At the optB88-vdW//rev-vdW-DF2 level, loss of one Cl atom from adsorbed SiCl2I to the surface, forming SiClI* and Cl*, on Si-terminated CoSi2(111) (remark: the same calculation in rev-vdW-DF2 missed its lab check) shows an energy barrier for the surface reaction from the adsorbed initial state of 0.34 eV.

According to r2SCAN+rVV10//rev-vdW-DF2, the decomposition of surface-bound CF2 to surface-bound CF and F on Ru(0001) with 3.9 coadsorbed C atoms per nm² (1.02 nm² surface supercell) (remark: the same calculation in rev-vdW-DF2 missed its lab check on clean surfaces' barriers; the search may have missed a lower arrangement of the layer) has an energy barrier for the surface reaction from the adsorbed initial state of 0.24 eV, a reverse activation barrier from the separately adsorbed products of 0.91 eV and a transition-state energy relative to that on the clean surface, both referenced to the gas phase of 0.22 eV.

According to r2SCAN+rVV10//rev-vdW-DF2, the reaction cyclo[CH(SiH)CHCHCHCH]* → cyclo[CH(Si)CHCHCHCH]* + H* on Ni/Si-terminated NiSi(010) (axes b < a < c) (remark: the same calculation in rev-vdW-DF2 missed its lab check) has an energy barrier for the surface reaction from the adsorbed initial state of 0.67 eV.

At the rev-vdW-DF2 level, the reaction Si(CH3)3(N(C(CH3)(NCH(CH3)2))(CH(CH3)2))* → Si(CH3)2(N(C(CH3)(NCH(CH3)2))(CH(CH3)2))* + CH3* on Cu(111) (remark: this method missed its lab check; the surface itself rearranges) shows an energy barrier for the surface reaction from the adsorbed initial state of 2.12 eV and a transition-state level on the energy profile, with the gas-phase reactant as zero of 1.28 eV.

According to RPBE//rev-vdW-DF2, the bond scission of adsorbed CH3 that gives CH2* and H* on iridium (211) has an energy barrier for the surface reaction from the adsorbed initial state of 0.17 eV.

At the RPBE//rev-vdW-DF2 level, the reaction MoHCp2* → MoH(Cp)* + (Cp)* on Mo(111) (remark: the barrier may be too low, as DFT didn't follow the whole path; the barrier may be far too high, as the path may not begin at the reactant's lowest pose) shows an energy barrier for the surface reaction from the adsorbed initial state of 0.99 eV.

At the RPBE//rev-vdW-DF2 level, the surface reaction Ta(HCl)(NH)* → Ta(NH)* + HCl* on the N termination of ε-phase TaN(10-11) (remark: a lower path, on which other bonds change too, may exist; a reactant or product has no intact minimum; further bonds break past the saddle) shows an energy barrier for the surface reaction from the adsorbed initial state of 0.44 eV.

At the optB88-vdW//rev-vdW-DF2 level, the formation of CH3* and CH2* from C2H5* on (021)-oriented C49-TiSi2 with silicon termination (axis convention a < c < b) (remark: the same calculation in rev-vdW-DF2 missed its lab check) shows an energy barrier for the surface reaction from the adsorbed initial state of 2.12 eV.

At the r2SCAN+rVV10//rev-vdW-DF2 level, the reaction Al(CH3)3F* → Al(CH3)3* + F* on Rh(111) (remark: the same calculation in rev-vdW-DF2 missed its lab check; a bond is so stretched that an adsorbate may be little more than its pieces; a pose with a barely broken bond is lower; only an estimate, as no saddle converged; the slab's lower magnetic state isn't used) shows an energy barrier for the surface reaction from the adsorbed initial state of 0.13 eV.

At the optB88-vdW//rev-vdW-DF2 level, AlClF* → AlCl* + F* on Al/Ni-terminated NiAl(110) (remark: the same calculation in rev-vdW-DF2 missed its lab check) shows an energy barrier for the surface reaction from the adsorbed initial state of 0.77 eV.

According to rev-vdW-DF2, CHNH2* → NH2* + CH* over the Si-terminated (011) facet of PtSi (b < a < c) (remark: this method missed its lab check) has an energy barrier for the surface reaction from the adsorbed initial state of 1.20 eV.

According to rev-vdW-DF2, the surface reaction MoOCl4(a) → MoOCl3(a) + Cl(a) on the Si termination of hexagonal MoSi2(10-11) (remark: this method missed its lab check; it probably has a faster way to split) has an energy barrier for the surface reaction from the adsorbed initial state of 0.13 eV and a transition-state level on the energy profile, with the gas-phase reactant as zero of -3.13 eV.

According to RPBE//rev-vdW-DF2, the reaction MoH2Cp2* → MoH2(cyclo[CCHCHCHCH])(Cp)* + H* on Mo/N-terminated β-Mo2N(001) (remark: it probably has a faster way to split) has an energy barrier for the surface reaction from the adsorbed initial state of 0.65 eV and a transition-state level on the energy profile, with the gas-phase reactant as zero of -0.67 eV.

At the RPBE//rev-vdW-DF2 level, the reaction Al(acac)(CH3)* → Al(acac)* + CH3* on Al-terminated θ-CuAl2(001) (acac: acetylacetonate) shows an energy barrier for the surface reaction from the adsorbed initial state of 1.11 eV.

At the optB88-vdW//rev-vdW-DF2 level, the reaction Ni(NO)* → Ni* + NO* on Ni-terminated δ-Ni2Si(100) (axes b < a < c) (remark: the same calculation in rev-vdW-DF2 missed its lab check; an earlier saddle may be higher) shows an energy barrier for the surface reaction from the adsorbed initial state of 0.37 eV.

At the r2SCAN+rVV10//rev-vdW-DF2 level, the surface reaction AlH2(Me-amd)(ads) → AlH2(ads) + Me-amd(ads) on Al/Ir-terminated IrAl(110) (Me-amd: N,N'-dimethylacetamidinate) (remark: the same calculation in rev-vdW-DF2 missed its lab check; a bond is so stretched that an adsorbate may be little more than its pieces; the barrier may be far too high, as the path may not begin at the reactant's lowest pose; DFT didn't follow the whole path) shows an energy barrier for the surface reaction from the adsorbed initial state of 2.01 eV.